DFT results

r2SCAN+rVV10 run on Ge2HI in P3m1 finished: conduction-band effective mass = 0.06 m0
r²SCAN run on ScGeTe3 in R-3 finished: conduction-band effective mass = 0.76 m0
r2SCAN, without spin-orbit coupling run on YInTeO6 in P321 finished: conduction-band effective mass = 0.41 m0
r²SCAN run on CaZn2AsP in P3m1 finished: conduction-band effective mass = 0.33 m0